| formula | space group | method | remark | volume [Å³/atom] |
|---|---|---|---|---|
| ScNaSeTe | R3m | DFT-r2SCAN | - | 26 |
| CoPdAu2In | P3m1 | DFT-PBEsol | not the ground state | 18 |
| Cd3SSe2 | P3m1 | r²SCAN+D3(BJ)-ATM | - | 27 |
| K2AuBr4 | P4/mmm | optB88-vdW | - | 33 |